formula; symmetry; system; theory; result; experimental value
Mg3Fe9Cr4O24; P1, No. 1; -; r²SCAN; "density ρ 4.56 g cm⁻³; E_hull (compound itself excluded from the hull) 80 meV/atom; cohesive energy (E_coh) 5.21 eV per atom"; -
GaReCl8; Cmcm, No. 63; -; r2SCAN+rVV10; "density ρ 3.46 g cm⁻³; E_hull (compound itself excluded from the hull) 3 meV/atom; cohesive energy (E_coh) 3.21 eV per atom"; -
quartz-type boron arsenate; -; -; r²SCAN; "density ρ 4.00 g cm⁻³; E_hull (compound itself excluded from the hull) 30 meV/atom; cohesive energy (E_coh) 5.20 eV per atom"; density 4.004 g/cm³ (high-pressure trigonal, quartz type, calculated from X-ray cell)
Cs2Al2SiAs4; P42/mcm, No. 132; -; r2SCAN+rVV10; "density ρ 4.22 g cm⁻³; E_hull (compound itself excluded from the hull) 53 meV/atom; cohesive energy (E_coh) 3.49 eV per atom"; -
EuMg2Sb2; P-3m1, No. 164; -; r2SCAN+rVV10; "density ρ 5.07 g cm⁻³; E_hull (compound itself excluded from the hull) -117 meV/atom; cohesive energy (E_coh) 3.23 eV per atom"; -
MgCrF3; Pm-3m, No. 221; -; r²SCAN; "density ρ 3.69 g cm⁻³; cohesive energy (E_coh) 4.24 eV per atom; electronic DOS g(EF) 0.299 per eV per atom"; -
IrTe6I3; R-3c; -; r2SCAN+rVV10; "density ρ 6.45 g cm⁻³; E_hull (compound itself excluded from the hull) -23 meV/atom; cohesive energy (E_coh) 2.91 eV per atom"; -
rock-salt cesium hydride; Fm-3m, No. 225; -; r²SCAN; "density ρ 3.42 g cm⁻³; E_hull (compound itself excluded from the hull) -69 meV/atom; cohesive energy (E_coh) 1.77 eV per atom"; density 3410 kg/m³ (298 K), cohesive energy 82.7 kcal/mol (298 K)
CsLaMnSe3; Cmcm, No. 63; -; r2SCAN+rVV10; "density ρ 4.75 g cm⁻³; E_hull (compound itself excluded from the hull) 22 meV/atom; cohesive energy (E_coh) 4.48 eV per atom"; -
cubic perovskite cesium calcium bromide; Pm-3m, No. 221; -; PBE; "density ρ 3.57 g cm⁻³; E_hull (compound itself excluded from the hull) -6 meV/atom; cohesive energy (E_coh) 3.35 eV per atom"; CsCaBr3 (Pm-3m): density 3.72 g/cm³ (Eu2+-doped)
LaCrSbO6; P2/c, No. 13; -; r2SCAN+U; "density ρ 5.65 g cm⁻³; E_hull (compound itself excluded from the hull) 7 meV/atom"; -
CoI6; I41/a, No. 88; -; r2SCAN+U; density ρ 1.73 g cm⁻³; -
europium phosphate; I41/amd, No. 141; -; r2SCAN+rVV10; "density ρ 5.46 g cm⁻³; E_hull (compound itself excluded from the hull) -122 meV/atom; cohesive energy (E_coh) 5.92 eV per atom"; -
SrPtCd; Pnma, No. 62; -; r²SCAN; "density ρ 9.01 g cm⁻³; E_hull (compound itself excluded from the hull) -32 meV/atom; cohesive energy (E_coh) 3.60 eV per atom; electronic DOS g(EF) 0.34 per eV per atom"; -
Cs2MnF5; P4/mmm, No. 123; -; r2SCAN+U; "density ρ 3.97 g cm⁻³; E_hull (compound itself excluded from the hull) -28 meV/atom"; -
Sr2Mn4GeP3; P3m1; -; r²SCAN; "density ρ 4.32 g cm⁻³; cohesive energy (E_coh) 3.86 eV per atom; electronic DOS g(EF) 0.18 per eV per atom"; -
BaPd5; P6/mmm, No. 191; -; r²SCAN; "density ρ 9.58 g cm⁻³; E_hull (compound itself excluded from the hull) -15 meV/atom; cohesive energy (E_coh) 4.12 eV per atom; electronic DOS g(EF) 0.91 per eV per atom"; density 9.66 g/cm³ (CaCu5 type, X-ray density, X-ray powder diffraction)
Ho2Nb2Ru7Ge6; Fmmm, No. 69; spin-unpolarized; PBE; "density ρ 10.00 g cm⁻³; electronic DOS g(EF) 0.56 per eV per atom"; -
BiCdO2Cl; P4mm; -; r2SCAN+rVV10; "density ρ 6.45 g cm⁻³; cohesive energy (E_coh) 3.55 eV per atom"; -
Pb2MnF6; I4/mmm; -; r2SCAN+U; "density ρ 7.49 g cm⁻³; E_hull (compound itself excluded from the hull) 44 meV/atom"; Pb2MnF6 (tetragonal, P42/nbc): density 7.19 g/cm³ (powder, X-ray density)
LiCoWCl6; P2, No. 3; -; r2SCAN+U; "density ρ 3.66 g cm⁻³; E_hull (compound itself excluded from the hull) 65 meV/atom"; -
Cs2PdF7; I4/mmm; -; r²SCAN; "density ρ 4.49 g cm⁻³; cohesive energy (E_coh) 3.21 eV per atom"; -
MnFeO3; C2; -; r2SCAN+U; "density ρ 5.18 g cm⁻³; E_hull (compound itself excluded from the hull) 35 meV/atom"; MnFeO3 (bixbyite, Ia-3): density 4.945 g/cm³
HfZrTi4; P3m1; -; r²SCAN; "density ρ 6.67 g cm⁻³; E_hull (compound itself excluded from the hull) 32 meV/atom; cohesive energy (E_coh) 5.11 eV per atom; electronic DOS g(EF) 0.64 per eV per atom"; -